monoclinic gallium(III) oxide, substitutional zinc impurity at the gallium site paired with a substitutional calcium impurity at the gallium site, -1 charge state, spin-1/2, at Ga sites with 4 and 6 O neighbors at average distances of 1.84 and 2.00 Å respectively, near-C1 symmetry by DD-PBE0 on HSE06 geometries → net spin on all the Ca atoms 0.00 electrons, net spin on all the Ga atoms -0.01 electrons, net spin on all the O atoms 1.01 electrons, net spin on all the Zn atoms 0.01 electrons
hexagonal gallium nitride, lithium interstitial paired with a substitutional calcium impurity at the gallium site, net charge +1, electron spin 1/2, roughly Cs local symmetry by hybrid DFT (HSE06) → net spin on all the Ca atoms 0.05 electrons, net spin on all the Ga atoms -0.02 electrons, net spin on all the Li atoms 0.00 electrons, net spin on all the N atoms 0.98 electrons